First-principles data

Formula & Space group & Functional & Result \\
\hline
Pd$_{2}$S$_{3}$Se & P2$_{1}$, monoclinic & DFT-HSE06 & theoretical smallest direct gap 1.61 eV \\
Ca$_{2}$CuSb$_{3}$Zn$_{2}$ & P$\bar{3}$m1, trigonal & DFT-HSE06 & theoretical smallest direct gap 0.14 eV; theoretical density 5.32 g/cm³; formation energy ΔE$_{cp}$ relative to the most competing phases 0 meV atom⁻¹ \\
Cs2KMnO4 & Cmc2_1, orthorhombic & r2SCAN+U & theoretical smallest direct gap 2.32 eV \\
B$_{2}$BaO$_{6}$Zr & R$\bar{3}$, rhombohedral & DFT-HSE06 & theoretical smallest direct gap 6.06 eV \\